Simulation summary

- bare hexagonal La2O3(0001), F atom (in F4S; bonded to S; F-S 1.58 Å) of reacted SF6 (split into F4S (on La) and 2 × F (on La)), coverage 0.83 per nm²: HSE06 ΔSCF on r²SCAN+rVV10 geometries (remark: its lab check passed, but had no case like this; other products may be lower; a little less sure, as it converged slowly) F 1s BE (vs. E_vac of the adsorbate-free surface, one-point calibration to experiment) 692.87 eV
- hydroxylated MgO(111), with 13.1 bridging OH per nm², F atom (bonded to C; accepting an H bond from O; one of 2 alike) of intact adsorbed CF2, coverage 1.09 per nm²: HSE06 ΔSCF on r²SCAN+rVV10 geometries (remark: its lab check passed, but had no case like this; at best metastable, as a reacted form is lower) F 1s BE (vs. E_vac of the adsorbate-free surface, one-point calibration to experiment) 688.81 eV